Calculated properties

WC gives a neutral vacancy on the silicon sublattice (VSi) in tetragonal BaAlSiF [No. 129] (32-atom cell, from the pure elements) (remark: doubtful) a defect formation energy of 1.33 eV.
HSE06 hybrid DFT gives a neutral scandium antisite on the germanium site (ScGe) in monoclinic Sc4GeS2 [No. 11] (28-atom cell) a density of states within about 0.4 eV of the Fermi level of 0.447 states/eV per atom.